Compound & Symmetry & Method & Formation energy per atom [eV/atom] \\
\hline
orthorhombic Co$_{5}$Si & Pmmn, no. 59 & r2SCAN & -0.09 \\